Computed values

When an O atom (of a hydroxyl; neighbours In at 2.17 Å (which has 6 O), In at 2.29 Å (7 O), In at 2.31 Å (5 O); H at 0.979 Å; 0.98 Å from the defect) at interstitial H (charge -1; as a hydroxyl; nearest metals In at 2.4 Å, Ga at 2.5 Å, In at 2.5 Å, In at 2.7 Å and Ga at 3.0 Å) in In-Ga-O in the amorphous phase (In:Ga at. ratio 1:1) is calculated with HSE06 on r²SCAN geometries (remark: such values missed their lab check; a learned potential made the glass; metals trap two of the electrons, and in HSE06 such forms are almost never as stable as charge +1; includes a lasting rearrangement of the glass), the ¹⁷O QCC (C_Q) is -5.21 MHz and the electric field gradient asymmetry parameter is 0.54. We ran HSE06 on r²SCAN geometries on a Zn atom (neighbours O at 1.91, 1.93, 2.00 and 2.16 Å; H at 1.67 Å; nearest metal Zn at 2.81 Å; 1.67 Å from the defect) at interstitial H (charge 0; as H on metal; nearest metals Zn at 1.7 Å, Zn at 1.7 Å, Ga at 2.8 Å, In at 3.1 Å and In at 3.2 Å) in amorphous InGaZnO4 cooled from the melt at 3 K/ps (remark: a learned potential made the glass; the structure isn't a minimum in HSE06; this form is never the stable one in HSE06) and found that its site-projected s spin magnetisation (PAW sphere) is -0.015 electrons, its p-projected spin density integrated over the atomic PAW sphere is 0.002 electrons and its d component of the site-projected spin magnetisation (PAW sphere) is 0.083 electrons. When one impact of a neutral 25 eV H atom on single-layer MoS2 nanosheet (incident along the normal, aimed at a point 0.1 Å from the highest Mo atom, on a line that passes 1.77 Å from S at the top and 1.80 Å from S at the top, slab at 0 K, depths below the host's highest atom, negative above it) is calculated with r²SCAN molecular dynamics (remark: one trajectory, not a mean), the slab KE at t = 5.2 fs is 0.30 eV, the slab KE at t = 6.3 fs is 0.99 eV, the slab KE at t = 7.3 fs is 1.03 eV, the slab KE at t = 8.2 fs is 1.03 eV, the slab KE at t = 10 fs is 0.99 eV and the slab KE at t = 11 fs is 0.96 eV. We ran HSE06 on r²SCAN geometries on the 30° Shockley partial in ZnTe [F-43m] (Burgers vector 1/6⟨112⟩, line along ⟨110⟩, glide plane (111), lowest core structure found, dipole array with cores 21 Å apart) (remark: not checked against measurements) and found that its total energy per unit length of dislocation line, E_core + E_el + E_SF, Te/Zn core average is 0.272 eV/Å. We ran r²SCAN on r²SCAN+rVV10 geometries on one N2 molecule in non-crystalline Ta2O5 (remark: not checked against measurements; a learned potential made the glass) and found that its energy of solution at the energetically preferred site (w.r.t. the free gas, negative means bound, median of 5 model cells) is 0.47 eV. We ran r²SCAN+rVV10 on oxygen vacancy near the interface of silicon (001) with SiO2 (0.0 Å into the Si from interface 1, total charge 0, reaction: Si-Si + HF → Si-F + H-Si) (remark: one path at one site in one model; an end point may not be fully relaxed; more than one step, with one saddle converged; the path dips below its end; not checked against measurements) and found that its back-reaction barrier, E_b,rev is 1.59 eV. When gaseous TiClI (name: chloroiodotitanium) is calculated with ωB97M-V//ωB97X-D3(BJ), the multiplicity of the electronic ground state is 3. When the surface reaction IrO(Me-amd)(ads) → IrO(ads) + Me-amd(ads) on Ir(111) (Me-amd: N,N'-dimethylacetamidinate) is calculated with rev-vdW-DF2, the stretched Ir-N bond length in the TS geometry (bond breaking) is 2.28 angstrom, the TS imaginary mode frequency with a frozen slab (absolute value) is 122 cm⁻¹, the transition-state net Bader charge of the adsorbate is -0.12 e and the E_ZPE(TS) − E_ZPE(IS) is -0.02 eV. When HfCuSi [Pnma] (r2SCAN structure, axes b < a < c) is calculated with r2SCAN meta-GGA, the a-axis ρ₀λ figure of merit in the constant-mean-free-path approximation is 13.7 ×10⁻¹⁶ Ω m², the b-axis ρ₀λ figure of merit in the constant-mean-free-path approximation is 21.5 ×10⁻¹⁶ Ω m², the ρ₀λ product along c (constant mean free path approximation) is 23.2 ×10⁻¹⁶ Ω m² and the ρλ (constant λ, from direction-averaged σ) is 18.4 ×10⁻¹⁶ Ω m². We ran rev-vdW-DF2 on BH2(ads) → BH(ads) + H(ads) on the Mo(110) surface (remark: not checked against measurements) and found that its energy of reaction with all species adsorbed separately is 0.10 eV. We ran B3LYP-D4/C-PCM with no outer waters on [MoO3(C2H4NO2)2]²⁻ in aqueous solution (distorted octahedral, singlet, ligand bound by 2 amine N and 1 carboxyl O; ligand, in any protonation state: glycinate) and found that its d(Mo–O_carboxyl) is 2.211 angstrom, its shortest bond length from Mo to the ligand's amine N is 2.334 Å, its longest bond length from Mo to the ligand's amine N is 2.405 Å, its shortest bond length from Mo to oxo is 1.746 Å and its longest bond length from Mo to oxo is 1.751 Å. When Ge:Ga (Fd-3m, [Ga] = 6.8×10²⁰ cm⁻³, 1.56% of Ge sites) (non-SOC calculation, ordered array of neutral impurities, host at its undoped r2SCAN lattice constants, conduction band edge defined at L) is calculated with r2SCAN meta-GGA (remark: not checked against measurements), the VBM energy of the doped crystal relative to the pristine VBM, after alignment at the host cores is 0.083 eV, the band-unfolding weight of the VBM state is 98 %, the Ga contribution to the valence band maximum is 2.3 %, the ΔE_C on doping (host-core aligned) is 0.059 eV, the spectral weight retained by the conduction band edge is 98 % and the gallium character of the conduction band edge is 1.0 %. We ran B2GP-PLYP-D3(BJ)//ωB97X-D3(BJ) on the gas-phase dissociative electron attachment e⁻ + InMe2(OSiMe3) → InMe2⁻ + OSiMe3 (remark: not checked against measurements) and found that its minimum energy thermochemically required for the reaction at 0 K is 3.08 eV. We ran r²SCAN + Boltzmann transport with a constant mean free path on LiSnS2 [R-3m] (r²SCAN geometry) (remark: not checked against measurements; the lattice has imaginary phonons at 295 K in one or more functionals) and found that its transverse ordinary magnetoresistance Δρ/ρ_0 (three-axis mean, B × mean free path = 100 T·nm) is 0.25 %, its transverse ordinary magnetoresistance Δρ/ρ_0 (three-axis mean, B × mean free path = 1000 T·nm) is 17 %, its orbital contribution to the longitudinal magnetoresistance at Bλ = 100 T nm, averaged over x, y and z is 0.20 % and its orbital contribution to the longitudinal magnetoresistance at Bλ = 1000 T nm, averaged over x, y and z is 13 %. When one N2 molecule in organosilicate glass (SiCOH) with one methyl group to three Si (modelled as Si30C10O55H30) (at one cell's bottleneck, centred 1.34 Å from the nearest atom of the undisturbed glass, closest contact N to H 2.47 Å, at the transition state) is calculated with r²SCAN+rVV10 (remark: the glass is a bond-switching model), the highest harmonic normal-mode frequency of the gas species with the glass network fixed is 2490 cm⁻¹, the harmonic vibrational frequency of the guest's 2nd highest mode with the glass atoms frozen is 190 cm⁻¹, the rigid-host harmonic frequency ω of guest mode 3 (in descending order of frequency) is 170 cm⁻¹, the 4th highest guest harmonic frequency in the frozen-host approximation is 120 cm⁻¹ and the 5th highest guest harmonic frequency in the frozen-host approximation is 100 cm⁻¹. We ran PBEsol on HSE06 geometries on interstitial H in Si2N2O [Cmc21] (charge 0, spin 1/2, about Cs symmetry, nucleus: O with 2 Si at 1.62 Å, 2.44 Å from the atom with the most spin) (remark: this charge is never the stable one) and found that its isotropic ¹⁷O hyperfine constant A_iso is -15.8 MHz, its A_dip(¹⁷O) (A∥ = A_iso + 2A_dip) is -3.75 MHz, its nuclear quadrupole coupling constant of ¹⁷O is -5.07 MHz and its site spin magnetisation (Voronoi-cell integration) is 0.023 electrons. We ran ωB97M(2)//PBE0-D3(BJ) on the gas-phase reaction NbCl5(thf) → NbCl5 + THF (thf: tetrahydrofuran) (remark: not checked against measurements) and found that its bond dissociation energy at 298 K (as an enthalpy) is 99.9 kJ/mol. We ran r²SCAN + transition-state theory with r²SCAN vibrations on Ni5Al3 [Cmmm] (0.2 at.% off stoichiometry on the Ni-rich side, lattice constants a < b) (remark: this method missed its lab check on diffusion in compounds; a lower path may exist) and found that its activation energy for net-transport (non-tracer) diffusion of Ni along the c axis at 300 °C is 3.16 eV, its log₁₀(D_c / cm² s⁻¹) for net Ni transport at 100 °C (non-tracer) is -42.9, its log₁₀(D_c / cm² s⁻¹) for net Ni transport at 300 °C (non-tracer) is -28.5, its log₁₀(D_c / cm² s⁻¹) for net Ni transport at 400 °C (non-tracer) is -24.3, its pre-exponential factor of the net-transport (non-tracer) diffusion coefficient of Ni along the c axis is 0.2 cm²/s and its c-axis diffusion activation volume of Ni for net transport, not tracer diffusion is 0.86 atomic volumes. When a surface Al atom (bonded to 3 O, and to Cl of the adsorbate; 0.6 Å above the adsorbate-free surface's top heavy atom; one of 3 alike) beside reacted PCl3 (split into P (on O) and 3 × Cl (on Al)) on Al2O3(0001) (α phase, clean surface) (adsorbed at an areal density of 0.73/nm²) is calculated with r²SCAN ΔSCF on r²SCAN+rVV10 geometries (remark: its lab check passed, but had no case like this; its calibration, in a metal, may not carry over; other products may be lower), the Al 2p3/2 core-level binding energy (CLBE, from the surface's pre-adsorption vacuum level, aligned to one measured peak) is 78.80 eV. We ran rev-vdW-DF2 on ZrCl2 adsorbed on Si-terminated ZrSi2(021) (axes c < a < b) (remark: this method missed its lab check) and found that its formation energy, ΔE_form, using solid Zr, HCl gas and H2 gas as references is -4.47 eV. When SiGe (F-43m) with Bi on 6.25% of the Si sites (1.5×10²¹ cm⁻³) (ordered alloy, periodic array of neutral dopants, at the undoped r2SCAN lattice, no spin-orbit coupling) is calculated with HSE06 on r²SCAN geometries (remark: not checked against measurements), the Fermi-surface band velocity as a fraction of the undoped band's, corrected for folding by the dopant superlattice is 1, the unfolded spectral weight at the Fermi wave vector k_F is 76 %, the Bi-derived fraction of the band at the Fermi level E_F is 10 % and the site-projected band weight at the Fermi surface (replaced atom, before doping) is 3.0 %. We ran ωB97M-V//ωB97X-D3(BJ) on the gas-phase dissociative electron attachment e⁻ + ZrCl3(NH2) → ZrCl2(NH2)⁻ + Cl (remark: not checked against measurements) and found that its minimum energy thermochemically required for the reaction at 0 K is 4.02 eV. When a vanadium dopant on a Si site in beta-Si3N4 (in the q = +1 charge state) is calculated with r2SCAN meta-GGA (remark: such values missed their lab check), the initial-state N 1s core-level binding-energy shift relative to the perfect crystal, averaged over 2 atoms 1.8 Å from the defect center (3rd highest value among 3 site types at that distance) is 1.11 eV, the N 1s BE shift vs. defect-free bulk in the initial-state approximation (single atom 1.8 Å from the defect centre, 2nd highest in value of 3 environments at this distance) is 1.23 eV, the nitrogen 1s initial-state core-level shift (CLS) in binding energy with respect to the pristine crystal, for the one atom with the highest value among 3 inequivalent types 1.8 Å from the center of the defect is 1.40 eV, the initial-state N 1s core-level shift ΔE_B with respect to the perfect crystal for the atom at 3.0 Å from the defect centre is 0.63 eV, the initial-state N 1s core-level shift ΔE_B with respect to the perfect crystal for the atom at 3.2 Å from the defect centre is 0.61 eV and the initial-state N 1s core-level shift ΔE_B with respect to the perfect crystal for the atom at 3.4 Å from the defect centre is 0.54 eV. When an N atom (in C4H14N3Sn; bonded to 2 C and Sn; one of 2 alike) of the adsorbed product of the step O-Sn(NMe2)3* + NH3 → O-Sn(NH2)(NMe2)2* + HNMe2 (earlier: Sn(NMe2)4 binds at O-H and loses NMe2 as HNMe2) on α-cristobalite SiO2(101) with 4.9 single silanols per nm² (coverage 0.61 per nm²) is calculated with HSE06 ΔSCF on r²SCAN+rVV10 geometries (remark: not checked against measurements; the product may have lower forms), the ΔE_B(N 1s) vs. gas-phase Sn[N(CH3)2]4 (N bonded to 2 C and Sn) is 0.80 eV.